First-principles data

When one Xe atom in densified SiO2 glass (min.-energy site, 1 cell, d(center–nearest atom) = 2.68 Å in pristine glass, min. contact d(Xe···O) = 3.12 Å) is calculated with PBE0-D3(BJ) on r²SCAN+rVV10 geometries (remark: not checked against measurements; the glass is a bond-switching model), the solution energy E_sol (gas-phase reference, negative = bound) is 0.08 eV.